Computed values

At the MACE-MPA-0+D3(BJ) (machine-learned potential) level, wolframite-type MgWO4 (P2/c) (-3% biaxial strain in the (010) plane, other dimensions held) shows a strain energy of 22.70 meV/atom and a mean biaxial stress (tension positive) of -11.63 GPa.
At the PET-MAD-S 1.6+D3(BJ) (machine-learned potential) level, NaLiTaNbO6 (R3) (+2.4% biaxial strain in the (0001) plane) shows a strain energy of 9.017 meV/atom and a mean biaxial stress (tension positive) of 5.096 GPa.
According to PET-OMAD-S (machine-learned potential), WRu3O8 (C2/m) (-4.5% biaxial strain in the (010) plane, other dimensions held) (remark: doubtful: the cells may differ in a second way, such as a distortion that only some of them made, so their differences needn't come from the stated change) has a strain energy of 74.22 meV/atom and a mean biaxial stress (tension positive) of -24.95 GPa.
According to GFN1-xTB (tight binding), InAl4P5 (R3m) (-0.5% uniaxial strain along [0001]) has a strain energy of 0.201 meV/atom and a σ_uniaxial (tensile > 0) of -0.568 GPa.
According to SevenNet-l3i5 (machine-learned potential), dyscrasite (Ag3Sb) (Pmm2) (+1.6% uniaxial strain along [100], other dimensions held) (remark: doubtful: it relaxed to a cell whose proportions differ from the given one's by over 8%) has a strain energy of 1.122 meV/atom and a σ_uniaxial (tensile > 0) of 1.090 GPa.
According to PET-OMAD-S (machine-learned potential), HfZrMo4N6 (P312) (+1% biaxial strain in the (0001) plane, other dimensions held) has a strain energy of 4.125 meV/atom and a mean biaxial stress (tension positive) of 6.192 GPa.
At the GGA-PBE level, Au4N3Br2Cl (C2) (+3% uniaxial strain along [100]) shows a strain energy of 2.703 meV/atom and a σ_uniaxial (tensile > 0) of 1.417 GPa.
At the LDA level, CuAu-ordered InGaSb2 (+2% biaxial strain in the (001) plane) shows a strain energy of 5.412 meV/atom and a mean biaxial stress (tension positive) of 1.359 GPa.